Simulation summary

C6H9FO4 (space group P212121), at 2 GPa by r²SCAN+D3(BJ) (remark: without LO-TO splitting) → maximum zone-center phonon frequency (no LO-TO splitting) 3410 cm⁻¹
ordered Mg0.25Cd0.25Hg0.5Se (space group P3m1, trigonal) by HSE06 → a 4.334 angstrom, cell parameter along the c axis 28.16 angstrom, mass density 6.190 g/cc, mean NN distance 2.638 angstrom
gadolinium yttrium gallium oxide (GdY3Ga4O12) (space group Pm, monoclinic) by HISS → magnetic moment per atom 0.35 μ_B/atom
RuNi3Cu4 (space group P-4m2) by PET-OMat-S (machine-learned potential) → isotropic shear modulus μ (Hill approximation) 61.68 GPa, E_VRH 165.5 GPa, elastic tensor component C11 220.3 GPa, elastic tensor component C12 141.6 GPa, elastic tensor component C13 157.1 GPa, elastic tensor component C33 216.0 GPa
ZrGaMg2 (space group I4/mmm) by PBEsol → density of states within about 0.2 eV of the Fermi energy 1.006 states/eV per atom, average band velocity magnitude at EF 3.176 10⁵ m/s
calcium indium germanide (Ca3In2Ge4) (space group C2/m, monoclinic) by MS-B86bl (remark: doubtful: it includes the strain energy of another functional's geometry) → E_form -0.41 eV/atom
In2Al2PAs3 (space group Cmm2) by HSE06 → largest In–ligand distance in the first coordination shell 2.612 angstrom
Zn2B2SiO7 (space group P-421m) by r2SCAN → electron effective mass m* 0.42 m₀
Pb2Sn2MgTe5 (space group R3m) by r2SCAN → mass density 6.774 g/cc, mean NN distance 3.146 angstrom, a 4.494 angstrom, cell parameter along the c axis 55.24 angstrom, ⟨d⟩ from the Te site to its 6 NNs 3.184 angstrom
Nb3Ga2 (space group P4/mbm), on the lattice of Nb3Sn2 by PBEsol → density of states within about 0.2 eV of the Fermi energy 0.481 states/eV per atom
indium chromium nickel selenide (InCr4NiSe8) (space group F-43m, cubic) by r2SCAN (remark: doubtful: the run may have ended in a false, metastable or unconverged electronic or spin state) → density of states within about 0.4 eV of the Fermi energy 0.307 states/eV per atom, electron spin polarization in an energy window around EF -67.88 %, maximum atom-resolved spin moment 3.072 Bohr magnetons
indium gallium aluminum nitride (In5GaAlN7) (space group R3m, rhombohedral), [0001] axis strained uniaxially by -1% by PET-MAD-S 1.6 (machine-learned potential) → cell volume per atom 11.4 Å³ per atom
Al4PbBaSe4Te4 (space group C222, orthorhombic), in the BaCaAl4Se4Te4 lattice by evGW0@r²SCAN → photon energy at which the absorption coefficient reaches 10 μm⁻¹ 3.252 eV, spectral reflectance at 589 nm 22.50 %, refractive index at 589 nm 2.805, Im(ñ) at 589 nm 0.000, refractive index at 193 nm 2.071, Im(ñ) at 193 nm 2.058
Rh-Fe compound Rh4Fe (space group R-3m, rhombohedral), 4 GPa by LDA → magnetic moment per atom 0.49 μ_B/atom
C12H16Cl2AuN4O2 (space group P-1), at 2 GPa by r²SCAN+D3(BJ) (remark: doubtful: the average over energy may be far from the value at the Fermi level itself, and can even change the other way) → density of states within about 0.4 eV of the Fermi energy 0.073 states/eV per atom
Y4S3O4 (space group Amm2, orthorhombic), 3 GPa by r2SCAN → directional harmonic mean hole mass ⟨1/mh*⟩⁻¹ 0.905 m₀